DFT results

bare Pt(111), ordered monolayer of the thiol C11H24OS (R-SH → RS* + ½ H2, R = 11-hydroxyundecyl), 4.28 molecules per nm², 2 per cell | optB88-vdW on rev-vdW-DF2 geometries (remark: not checked against measurements) | average reaction energy per adsorbate (uncoated surface and gas as reference, negative = favourable) -2.81 eV
bare Ta(110), ordered monolayer of the thiol C12H23F3S (R-SH → RS* + ½ H2, R = 12,12,12-trifluorododecyl), 3.26 molecules per nm², 1 per cell | rev-vdW-DF2 (remark: not checked against measurements) | average reaction energy per adsorbate (uncoated surface and gas as reference, negative = favourable) -3.96 eV | areal reaction energy ΔE/A (uncoated surface and gas as reference, ΔE < 0 favorable) -12.9 eV/nm² | work function of the bare surface 5.00 eV
uncoated rutile-phase TiO2(110), ordered monolayer of the alcohol C10H5F17O (R-OH → RO* + H*, R = 1H,1H,2H,2H-perfluorodecyl, H* on a surface anion), surface density 2.09 molecules per nm², 2 in each cell | optB88-vdW on rev-vdW-DF2 geometries (remark: not checked against measurements; sensitive to the slab's thickness) | average reaction energy per adsorbate (uncoated surface and gas as reference, negative = favourable) -2.46 eV
bare RuAl(110) surface, ordered monolayer of the amine C8H19N (R-NH2 → RNH2*, R = octyl), surface density 3.99 molecules per nm², 1 in each cell | r2SCAN+rVV10 on rev-vdW-DF2 geometries (remark: not checked against measurements; r2SCAN+rVV10's magnetism here may be an artefact) | average reaction energy per adsorbate (uncoated surface and gas as reference, negative = favourable) -1.75 eV | work function of the bare surface 4.81 eV
(110) face of bare copper, ordered monolayer of the phosphonic acid C4H11O3P (R-PO(OH)2 → RPO3H* + ½ H2, R = butyl), surface density 3.72 molecules per nm², 1 in each cell | BEEF-vdW on rev-vdW-DF2 geometries (remark: not checked against measurements; a thicker slab binds a little more weakly) | average reaction energy per adsorbate (uncoated surface and gas as reference, negative = favourable) -1.67 eV
bare rutile GeO2(110), ordered monolayer of the carboxylic acid C7H6O2 (R-COOH → RCOO* + H*, R = phenyl, H* on a surface anion), 2.8 molecules per nm², 1 per cell | rev-vdW-DF2 (remark: not checked against measurements; sensitive to the slab's thickness) | average reaction energy per adsorbate (uncoated surface and gas as reference, negative = favourable) -2.19 eV | areal reaction energy ΔE/A (uncoated surface and gas as reference, ΔE < 0 favorable) -6.1 eV/nm²
(111) face of bare iridium, ordered monolayer of the phosphonic acid C6H2F5O3P (R-PO(OH)2 → RPO3H* + ½ H2, R = pentafluorophenyl), surface density 3.14 molecules per nm², 2 in each cell | optB88-vdW on rev-vdW-DF2 geometries (remark: not checked against measurements; a thicker slab probably binds a little more strongly) | average reaction energy per adsorbate (uncoated surface and gas as reference, negative = favourable) -1.83 eV
bare Au(111), ordered monolayer of the phosphonic acid C2H7O3P (R-PO(OH)2 → RPO3H* + ½ H2, R = ethyl), 3.43 molecules per nm², 1 per cell | BEEF-vdW on rev-vdW-DF2 geometries (remark: not checked against measurements; without the herringbone reconstruction) | average reaction energy per adsorbate (uncoated surface and gas as reference, negative = favourable) -0.09 eV | work function of the bare surface 5.35 eV
clean monoclinic ZrO2(001), ordered monolayer of the carboxylic acid C11H5F17O2 (R-COOH → RCOO* + H*, R = 1H,1H,2H,2H-perfluorodecyl, H* on a surface anion), surface density 1.86 molecules per nm², 1 in each cell | optB88-vdW on rev-vdW-DF2 geometries (remark: not checked against measurements; the surface may rebuild to a lower form; includes a rearrangement of the surface) | average reaction energy per adsorbate (uncoated surface and gas as reference, negative = favourable) -3.74 eV
bare ZrN(100) surface, ordered monolayer of the carboxylic acid C11H5F17O2 (R-COOH → RCOO* + ½ H2, R = 1H,1H,2H,2H-perfluorodecyl), surface density 2.73 molecules per nm², 2 in each cell | rev-vdW-DF2 (remark: not checked against measurements) | average reaction energy per adsorbate (uncoated surface and gas as reference, negative = favourable) -3.57 eV | areal reaction energy ΔE/A (uncoated surface and gas as reference, ΔE < 0 favorable) -9.7 eV/nm² | work function of the bare surface 2.73 eV
uncoated rutile-phase SnO2(110), ordered monolayer of the amine C10H6F17N (R-NH2 → RNH2*, R = 1H,1H,2H,2H-perfluorodecyl), surface density 2.33 molecules per nm², 1 in each cell | r2SCAN+rVV10 on rev-vdW-DF2 geometries (remark: not checked against measurements; sensitive to the slab's thickness) | average reaction energy per adsorbate (uncoated surface and gas as reference, negative = favourable) -2.95 eV
(111) face of bare nickel, ordered monolayer of the phosphonic acid C11H23O3P (R-PO(OH)2 → RPO3H* + ½ H2, R = undec-10-enyl), surface density 3.21 molecules per nm², 1 in each cell | optB88-vdW on rev-vdW-DF2 geometries (remark: not checked against measurements) | average reaction energy per adsorbate (uncoated surface and gas as reference, negative = favourable) -2.74 eV
bare CoSi2(111), ending in a Si-Co-Si trilayer, ordered monolayer of the amine C12H27N (R-NH2 → RNH2*, R = dodecyl), 5.47 molecules per nm², 2 per cell | optB88-vdW on rev-vdW-DF2 geometries (remark: not checked against measurements; not every molecule is bonded to the surface) | average reaction energy per adsorbate (uncoated surface and gas as reference, negative = favourable) -1.38 eV
bare wurtzite ZnO(10-10), ordered monolayer of the phosphonic acid C10H6F17O3P (R-PO(OH)2 → RPO3H* + H*, R = 1H,1H,2H,2H-perfluorodecyl, H* on a surface anion), 1.99 molecules per nm², 1 per cell | BEEF-vdW on rev-vdW-DF2 geometries (remark: not checked against measurements) | average reaction energy per adsorbate (uncoated surface and gas as reference, negative = favourable) -3.64 eV
(111) face of bare silver, ordered monolayer of the alkyne C12H5F17 (R-C≡CH → RCC* + ½ H2, R = 1H,1H,2H,2H-perfluorodecyl), surface density 3.47 molecules per nm², 1 in each cell | BEEF-vdW on rev-vdW-DF2 geometries (remark: not checked against measurements) | average reaction energy per adsorbate (uncoated surface and gas as reference, negative = favourable) -0.58 eV | work function of the bare surface 4.63 eV
(111) face of bare aluminum, ordered monolayer of the thiol C10H5F17S (R-SH → RS* + ½ H2, R = 1H,1H,2H,2H-perfluorodecyl), surface density 3.63 molecules per nm², 1 in each cell | r2SCAN+rVV10 on rev-vdW-DF2 geometries (remark: not checked against measurements; a thicker slab binds a little more weakly) | average reaction energy per adsorbate (uncoated surface and gas as reference, negative = favourable) -1.97 eV
(111) face of bare palladium, ordered monolayer of the thiol C12H26S (R-SH → RS* + ½ H2, R = dodecyl), surface density 3.81 molecules per nm², 1 in each cell | BEEF-vdW on rev-vdW-DF2 geometries (remark: not checked against measurements; r2SCAN+rVV10's magnetism here may be an artefact) | average reaction energy per adsorbate (uncoated surface and gas as reference, negative = favourable) -1.92 eV | work function of the bare surface 5.48 eV
bare tetragonal SrTiO3(001), SrO-ended, ordered monolayer of the amine C12H27N (R-NH2 → RNH2*, R = dodecyl), surface density 4.95 molecules per nm², 3 in each cell | optB88-vdW on rev-vdW-DF2 geometries (remark: not checked against measurements) | average reaction energy per adsorbate (uncoated surface and gas as reference, negative = favourable) -2.14 eV
hydrogen-terminated silicon (111) surface with a single hydrogen atom on every outermost silicon atom, ordered monolayer of the alkene C13H27N (Si-H* + R-CH=CH2 → Si-CH2CH2R*, R = 11-aminoundecyl), surface density 3.91 molecules per nm², 2 in each cell | BEEF-vdW on rev-vdW-DF2 geometries (remark: not checked against measurements) | average reaction energy per adsorbate (uncoated surface and gas as reference, negative = favourable) -1.77 eV
(0001) face of bare titanium, ordered monolayer of the thiol C18H38S (R-SH → RS* + ½ H2, R = octadecyl), surface density 4.49 molecules per nm², 1 in each cell | rev-vdW-DF2 (remark: not checked against measurements; r2SCAN+rVV10's magnetism here may be an artefact; without spin, though the layer may be magnetic) | average reaction energy per adsorbate (uncoated surface and gas as reference, negative = favourable) -4.19 eV | areal reaction energy ΔE/A (uncoated surface and gas as reference, ΔE < 0 favorable) -18.8 eV/nm²
(110) face of bare niobium, ordered monolayer of the carboxylic acid C11H5F17O2 (R-COOH → RCOO* + ½ H2, R = 1H,1H,2H,2H-perfluorodecyl), surface density 3.26 molecules per nm², 1 in each cell | BEEF-vdW on rev-vdW-DF2 geometries (remark: not checked against measurements; a carboxylate has bent over, and binds through its carbon too) | average reaction energy per adsorbate (uncoated surface and gas as reference, negative = favourable) -3.70 eV
bare θ-TaN(0001), ending in Ta, ordered monolayer of the carboxylic acid C13H26O2 (R-COOH → RCOO* + ½ H2, R = dodecyl), 4.48 molecules per nm², 1 per cell | r2SCAN+rVV10 on rev-vdW-DF2 geometries (remark: not checked against measurements; the uncoated surface has a lower, rebuilt form; a carboxylate has bent over, and binds through its carbon too) | average reaction energy per adsorbate (uncoated surface and gas as reference, negative = favourable) -4.31 eV
β-Ga2O3, clean (010) surface, ordered monolayer of the alcohol C12H26O (R-OH → RO* + H*, R = dodecyl, H* on a surface anion), surface density 1.46 molecules per nm², 1 in each cell | BEEF-vdW on rev-vdW-DF2 geometries (remark: not checked against measurements; the uncoated surface has a lower, rebuilt form; includes a rearrangement of the surface) | average reaction energy per adsorbate (uncoated surface and gas as reference, negative = favourable) -3.13 eV
bare hex-La2O3(0001), ordered monolayer of the thiol C10H5F17S (R-SH → RS* + H*, R = 1H,1H,2H,2H-perfluorodecyl, H* on a surface anion), surface density 3.74 molecules per nm², 2 in each cell | rev-vdW-DF2 (remark: not checked against measurements; includes a rearrangement of the surface) | average reaction energy per adsorbate (uncoated surface and gas as reference, negative = favourable) -1.90 eV | areal reaction energy ΔE/A (uncoated surface and gas as reference, ΔE < 0 favorable) -7.1 eV/nm²
(110) face of bare tungsten, ordered monolayer of the phosphonic acid C11H26NO3P (R-PO(OH)2 → RPO3H* + ½ H2, R = 11-aminoundecyl), surface density 4.72 molecules per nm², 1 in each cell | BEEF-vdW on rev-vdW-DF2 geometries (remark: not checked against measurements) | average reaction energy per adsorbate (uncoated surface and gas as reference, negative = favourable) -3.13 eV | work function of the bare surface 5.07 eV
bare RuO2(110) surface, ordered monolayer of the amine C12H27N (R-NH2 → RNH2*, R = dodecyl), surface density 2.55 molecules per nm², 1 in each cell | rev-vdW-DF2 (remark: not checked against measurements; r2SCAN+rVV10's magnetism here may be an artefact; without spin, though the layer may be magnetic) | average reaction energy per adsorbate (uncoated surface and gas as reference, negative = favourable) -3.04 eV | areal reaction energy ΔE/A (uncoated surface and gas as reference, ΔE < 0 favorable) -7.7 eV/nm²
hydroxylated α-Al2O3(0001), with 15.3 bridging OH per nm², ordered monolayer of the aminosilane C15H35NOSi (O-H* + R-SiMe2(NMe2) → O-SiMe2R* + HNMe2, R = 11-hydroxyundecyl), 2.04 molecules per nm², 2 per cell | rev-vdW-DF2 (remark: not checked against measurements) | average reaction energy per adsorbate (uncoated surface and gas as reference, negative = favourable) -1.14 eV | areal reaction energy ΔE/A (uncoated surface and gas as reference, ΔE < 0 favorable) -2.3 eV/nm²
bare GaN(10-10), ordered monolayer of C6H6O (R-OH → RO* + H*, R = phenyl, H* on a surface anion), 2.43 molecules per nm², 2 per cell | r2SCAN+rVV10 on rev-vdW-DF2 geometries (remark: not checked against measurements) | average reaction energy per adsorbate (uncoated surface and gas as reference, negative = favourable) -3.42 eV
bare Rh(111), ordered monolayer of the phosphonic acid C2H7O3P (R-PO(OH)2 → RPO3H* + ½ H2, R = ethyl), 3.22 molecules per nm², 1 per cell | BEEF-vdW on rev-vdW-DF2 geometries (remark: not checked against measurements) | average reaction energy per adsorbate (uncoated surface and gas as reference, negative = favourable) -1.10 eV | work function of the bare surface 5.37 eV
hydroxylated monoclinic HfO2(-111), with 2.3 terminal OH and 2.3 bridging OH per nm², ordered monolayer of the aminosilane C14H16F17NSi (O-H* + R-SiMe2(NMe2) → O-SiMe2R* + HNMe2, R = 1H,1H,2H,2H-perfluorodecyl), 2.29 molecules per nm², 1 per cell | optB88-vdW on rev-vdW-DF2 geometries (remark: not checked against measurements) | average reaction energy per adsorbate (uncoated surface and gas as reference, negative = favourable) -2.09 eV
4H-SiC (0001) bearing a single OH on each uppermost Si atom, ordered monolayer of the aminosilane C11H19NSi (O-H* + R-SiMe2(NMe2) → O-SiMe2R* + HNMe2, R = benzyl), surface density 2.04 molecules per nm², 1 in each cell | rev-vdW-DF2 (remark: not checked against measurements; on the hexagonally stacked one of this polytype's two terraces) | average reaction energy per adsorbate (uncoated surface and gas as reference, negative = favourable) -0.57 eV | areal reaction energy ΔE/A (uncoated surface and gas as reference, ΔE < 0 favorable) -1.2 eV/nm²
bare TiN(100) surface, ordered monolayer of the phosphonic acid C7H9O3P (R-PO(OH)2 → RPO3H* + ½ H2, R = benzyl), surface density 3.74 molecules per nm², 1 in each cell | BEEF-vdW on rev-vdW-DF2 geometries (remark: not checked against measurements) | average reaction energy per adsorbate (uncoated surface and gas as reference, negative = favourable) -2.93 eV | work function of the bare surface 3.15 eV